First-principles data

With ωB97X-D3(BJ), we obtain for the vapor-phase ligand metathesis of Nb(CH₃)₃Cl₂ with Si₂H₆ giving NbH(CH₃)₂Cl₂ and CH₃SiH₂SiH₃ a reaction entropy at 298 K and 1 bar of 21.7 J/(mol K) and a zero-point contribution to the reaction enthalpy of 3.1 kJ/mol. With r2SCAN, we obtain for an O atom (bonded to 1 In, 1 Ga and 2 Zn; 3.32 Å from the defect) at an O vacancy holding one H (charge -1; as H on metal; the missing O was bonded to 1 In, 1 Ga and 2 Zn; nearest metals In at 1.9 Å, Ga at 1.9 Å, Zn at 2.4 Å, Zn at 2.4 Å and Zn at 3.4 Å) in amorphous 2:1:3 indium-gallium-zinc oxide (remark: not checked against measurements; a learned potential made the glass; it may ionize in a larger cell; metals trap two of the electrons, and in HSE06 such forms are almost never as stable as charge +1; without the cell's charged background, about 0.2 eV higher per unit of positive charge; with the core hole its sign may differ) an initial-state O 1s binding-energy shift (relative to its element's mean in the defect-free film) of 0.22 eV and an initial-state O 1s binding-energy shift (relative to the same atom without the defect) of 0.01 eV. With transition-state theory on optB88-vdW//r2SCAN+rVV10, we obtain for the reaction O-[C2H6ClSi]* + HfCl4 → O-HfCl3* + [C2H6ClSi]Cl at a full inhibitor layer of dichlorodimethylsilane (bound by SiMe2Cl2 + H* → SiC2H6Cl* + HCl; 2.8 per nm²) on amorphous SiO2 with 4.1 OH per nm² (1.45 nm² cell, gas at 10 Pa) (remark: not checked against measurements; one patch of a glass that a learned potential made; the slab has a lower form; with estimated vibrations) a log10 of the rate constant of the reaction from the adsorbed state in s⁻¹ (250 °C) of -5.5. Calculations on a Ga atom (bonded to 4 O at 1.81 to 1.88 Å) in low-density a-InGaZnO₄ (ρ = 4.75 g/cm³) (pristine structure from quench run 2) with r2SCAN (remark: such values missed their lab check; a learned potential made the glass) yield a quadrupole coupling C_Q of ⁷¹Ga of -17.7 MHz and a field-gradient asymmetry η of 0.71. With ωB97X-V, we obtain for the transition state for MoOCl₄ + cyclo[CH₂SiH₂CH₂SiH₂] → MoO(CH₂SiH₂CH₂SiH₂Cl)Cl₃ in the gas phase (singlet path; second reactant: a molecular model of a carbosilane ring of two Si; surface modeled: a low-k organosilicate) a Si-Cl distance (forming bond) of 2.56 Å and a Si-Cl Mayer bond order (forming bond) of 0.42. Calculations on SiH₃Cl* → SiH₂Cl* + H* on the Mo/Si-terminated (110) surface of tetragonal MoSi₂ with RPBE//rev-vdW-DF2 (remark: not checked against measurements) yield a reaction energy (each species adsorbed separately) of 0.02 eV. Calculations on the reaction CH3CH(CH3)N* → CH3C(CH3)N* + H* on Si-terminated CoSi2(111) with r2SCAN+rVV10//rev-vdW-DF2 (remark: the same calculation in rev-vdW-DF2 missed its lab check) yield an activation barrier from the adsorbed reactant of 0.43 eV. Calculations on a Zn atom (bonded to 3 O; 2.82 Å from the defect) at interstitial H (charge -1; as a hydroxyl; nearest metals In at 2.6 Å, In at 2.7 Å, Zn at 2.8 Å, Ga at 2.8 Å and Zn at 3.2 Å) in amorphous In-Ga-Zn oxide (In:Ga:Zn = 2:1:1) with LAK on r2SCAN geometries (remark: such values missed their lab check; a learned potential made the glass; it may ionize in a larger cell; metals trap two of the electrons, and in HSE06 such forms are almost never as stable as charge +1) yield a quadrupole coupling C_Q of ⁶⁷Zn of 48.9 MHz. With r2SCAN + harmonic transition-state theory, we obtain for H diffusing interstitially in molybdenum mononitride in Pnma, #62 (excluding tunneling effects, slowest principal axis of D, parallel to [100]) (remark: not checked against measurements; most of the impurity would be trapped at vacancies, so a measured diffusivity would be lower) a log10 of the diffusivity in m²/s (100 °C) of -14.2, a log10 of the diffusivity in m²/s (400 °C) of -10.6, a log10 of the diffusivity in m²/s (800 °C) of -9.1, an activation energy of diffusion (Arrhenius slope at 400 °C) of 0.58 eV and a log10 of the diffusion prefactor D0 in m²/s (400 °C) of -6.3. With transition-state theory on rev-vdW-DF2//r2SCAN+rVV10, we obtain for tricarbonyl(trimethylenemethane)ruthenium adsorbed on a full inhibitor layer of iodoethane (bound by EtI → C2H5* + I*; 2.7 per nm²) on bare Cu(111) (1.48 nm² cell, gas at 10 Pa) (remark: not checked against measurements; with estimated vibrations) a log10 of the equilibrium fractional coverage by the intact molecule, ignoring reactions (250 °C) of -11.0. With LAK ΔSCF on r2SCAN geometries, we obtain for an In atom (with a share of the trapped electrons; neighbours O at 2.06, 2.21, 2.29 and 2.31 Å; nearest metal Zn at 2.61 Å; 2.68 Å from the defect) at interstitial H (charge -1; as a hydroxyl; nearest metals Zn at 2.4 Å, Zn at 2.6 Å, Zn at 2.6 Å, Ga at 2.7 Å and In at 2.7 Å) in amorphous In-Ga-Zn oxide (In:Ga:Zn = 1:1:4) (remark: not checked against measurements; a learned potential made the glass; the structure isn't a minimum in HSE06; it may ionize in a larger cell; metals trap two of the electrons, and in HSE06 such forms are almost never as stable as charge +1; without the cell's charged background, about 0.2 eV higher per unit of positive charge) a core-level In 3d binding-energy shift (relative to its element's mean in the defect-free film) of -0.84 eV. Calculations on near-interfacial H_i defect in an a-HfO₂/a-InGaZnO₄ stack (amorphous HfO₂ layer, 0.3 Å away from interface 1, bonded to 1 oxygen when the charge is +1, and to 1 indium and 1 zinc when it is -1) with HSE06 (remark: one site in one model; its depth differs with its charge; this method missed its lab check) yield an effective correlation energy U (charge 0) of -5.07 eV. Calculations on the elementary step H₂O* + F* → HF* + OH* on Rh(211) with RPBE//rev-vdW-DF2 (remark: the saddle is mainly another motion than the bond's breaking) yield an activation barrier from the separately adsorbed reactants of 0.24 eV. Calculations on an In atom (bonded to 6 O; 3.99 Å from the defect) at an O vacancy (charge 0; the missing O was bonded to 4 In; nearest metals In at 2.0 Å, In at 2.1 Å, In at 2.3 Å, In at 2.4 Å and In at 3.5 Å) in amorphous ternary oxide containing indium and zinc in a mole ratio of 5 to 1 with r2SCAN (remark: not checked against measurements; a learned potential made the glass; it may ionize in a larger cell; with the core hole its sign may differ) yield an initial-state In 1s binding-energy shift (relative to its element's mean in the defect-free film) of -0.02 eV and an initial-state In 1s binding-energy shift (relative to the same atom without the defect) of 0.08 eV. With r2SCAN+rVV10, we obtain for Ir_n (n = 2) on O-precovered W(110) (½ ML O in threefold hollows, 2×1 periodicity) (lowest-energy configuration found, surface reaction allowed) (remark: it reacts with the surface, and a lower structure may well be missing) a shortest Ir-Ir distance within the cluster of 2.78 Å, a shortest distance to a surface W atom of 2.39 Å, a net Bader charge on the cluster of -1.23 e, a net Hirshfeld spin moment on the cluster of 0.0 μB and an adhesion energy against the free cluster frozen in this shape (positive if bound) of 9.92 eV. Calculations on CO/Co(0001), clean surface (coverage 1.19 × 10¹⁴ cm⁻², molecular state) with vdW-DF2 (remark: the same calculation in r2SCAN+rVV10 missed its lab check) yield an adsorption energy (negative if bound) of -1.03 eV. Calculations on gaseous MoF4Cl2 (name: dichlorotetrafluoromolybdenum) with binary-encounter-Bethe (BEB) theory on Hartree-Fock orbitals with an ωB97M-V threshold (remark: not checked against measurements; Hartree-Fock's electronic state may differ from DFT's) yield a peak total electron-impact ionization cross section of 12.4 Å² and an electron energy at the peak of the ionization cross section of 98 eV. Calculations on the gas-phase DEA reaction GeH₂(AsH₃) + e⁻ → GeH(AsH₃) + H⁻ with B2GP-PLYP-D3(BJ)//ωB97X-D3(BJ) (remark: not checked against measurements) yield a thermochemical threshold energy at 0 K of 2.35 eV. With r2SCAN+rVV10, we obtain for a Li-for-Ge substitution in α-germanium selenide a Bader charge of the Li atom (defect charge -1) of 0.89 e. Calculations on an O atom (bonded to 3 Al at 1.84 to 2.14 Å and 1 In at 2.32 Å; 1.1 Å into the amorphous Al2O3 from the interface) in a stack of amorphous Al₂O₃ on cubic bixbyite In₂O₃(001) with r2SCAN ΔSCF on HSE06 geometries (remark: atoms' shifts narrowly missed their lab check; one small model of the interface; includes this model's interface dipole) yield a core-level O 1s binding-energy shift (relative to the mean line inside the bixbyite In2O3) of 0.53 eV. Calculations on an O atom (in OH; bonded to H, and to 3 Ta of the surface) of reacted acetic acid (split into C2H3O (on Ta) and OH (on Ta)) on pristine tantalum (110) substrate (adsorbate coverage of 0.81 per nm²) with r2SCAN ΔSCF on r2SCAN+rVV10 geometries (remark: other products may be lower) yield a core-level O 1s binding energy (from the Fermi level, calibrated to one measured line) of 532.77 eV. With r2SCAN+rVV10, we obtain for the reaction PH3(g) → PH2* + H* (dissociative adsorption; PH2 goes to the Si atom and H to the C atom) at an atom of a step's edge and the lower terrace's nearest (bare C and bare Si) on otherwise H-covered 4H-SiC(0001) with bilayer steps (2.62 nm² cell) a length of the new P-Si bond in the product of 2.31 Å and a length of the new H-C bond in the product of 1.10 Å. Calculations on Ce-alloyed polar Pca2₁ Hf₀.₅Zr₀.₅O₂ with Ce on 6.25% of cation sites ((001)-oriented film at -2% epitaxial strain, biaxial, one Hf₁₅Zr₁₅Ce₂O₆₄ special quasirandom structure, uniform switching through the t-phase) with r2SCAN (remark: the same calculation in r2SCAN+rVV10 missed its lab check; real films switch at far lower fields) yield an intrinsic coercive field from the path's steepest slope (forward) of 12.7 MV/cm and an intrinsic coercive field from the path's steepest slope (backward) of 12.2 MV/cm. With HSE06 ΔSCF on r2SCAN geometries, we obtain for an O atom (of a hydroxyl; neighbours In at 2.10 Å (which has 4 O), In at 2.13 Å (5 O); H at 0.983 Å; 0.98 Å from the defect) at interstitial H (charge +1; as a hydroxyl; nearest metals In at 2.7 Å, In at 2.8 Å, In at 3.1 Å, In at 3.2 Å and In at 3.2 Å) in In₂O₃ in the amorphous state (remark: a learned potential made the glass; includes a lasting rearrangement of the glass; without the cell's charged background, about 0.2 eV higher per unit of positive charge) a core-level O 1s binding-energy shift (relative to its element's mean in the defect-free film) of 1.92 eV. With HSE06 on r2SCAN geometries, we obtain for an In atom (bonded to 5 O; 3.14 Å from the defect) at an O vacancy holding one H (charge +1; as H on metal; the missing O was bonded to 2 In and 1 Ga; nearest metals Ga at 2.0 Å, In at 2.4 Å, In at 2.7 Å, In at 3.1 Å and In at 3.3 Å) in amorphous 10:1:1 indium-gallium-zinc oxide (remark: such values missed their lab check, which had only other elements; a learned potential made the glass) a quadrupole coupling C_Q of ¹¹⁵In of -122 MHz. With ωB97M-V//ωB97X-D3(BJ), we obtain for the gas-phase dissociation InCl(NMe2)2⁺ → In(NMe2)2 + Cl⁺ (remark: not checked against measurements) a dissociation energy at 0 K of 9.52 eV. With B3LYP-D4/C-PCM with no outer waters, we obtain for the [Ru(C₆H₅N₃)(H₂O)₅]³⁺ complex in water (octahedral, doublet, ligand bound by 1 ring N, protonated at ring N; ligand, in any protonation state: benzotriazole) a bond length from Ru to the ligand's ring N of 2.010 Å, a shortest bond length from Ru to water of 2.037 Å and a longest bond length from Ru to water of 2.084 Å. Calculations on SiH₃N(C(CH₃)(NCH₃))(CH₃)* → Me-amd* + SiH₃* on the Ru(101̄5) surface (Me-amd: N,N'-dimethylacetamidinate) with harmonic transition-state theory on optB88-vdW//rev-vdW-DF2 (remark: the same calculation in rev-vdW-DF2 missed its lab check on barriers; it probably has a faster way to split; further bonds break past the saddle) yield a log10 of the forward rate constant in s⁻¹ (200 °C) of 4.7, a log10 of the forward rate constant in s⁻¹ (300 °C) of 6.2, a log10 of the forward rate constant in s⁻¹ (400 °C) of 7.3, a log10 of the backward rate constant in s⁻¹ (300 °C, per site at unit coverages) of 2.0 and a log10 of the reaction probability per collision from the gas (300 °C) of 0.0. With a collision-limit estimate on ωB97M(2)//PBE0-D3(BJ), we obtain for the gas-phase reaction HfCp2Cl2 → HfCpCl2 + Cp (remark: not checked against measurements) a log10 of an upper bound on the high-pressure rate constant in s⁻¹ (200 °C) of -23.4, a log10 of an upper bound on the high-pressure rate constant in s⁻¹ (300 °C) of -15.7 and a log10 of an upper bound on the high-pressure rate constant in s⁻¹ (400 °C) of -10.3. With B2GP-PLYP-D3(BJ)//ωB97X-D3(BJ), we obtain for the appearance of O⁺ from gaseous FeOCl₂ under electron impact (co-products: FeCl₂ + 2 e⁻) (remark: not checked against measurements; the double hybrid and the other functionals disagree; spin-contaminated) a thermochemical threshold energy at 0 K of 14.95 eV. With r2SCAN, we obtain for a-HfO₂/a-Al₂O₃ interface with a nearby oxygen vacancy (site in the amorphous Al₂O₃ film, 5.1 Å off interface 2, CN = 3 (Al)) (remark: one site in one model; not converged with the cell's size; a lower structure may be missing; the same calculation in HSE06 missed its lab check) a transition level above valence band of amorphous HfO2 (+2/0) of 2.68 eV. With ωB97X-D3(BJ), we obtain for gaseous ZnHF (name: fluorohydridozinc) a zero-point energy of 0.226 eV.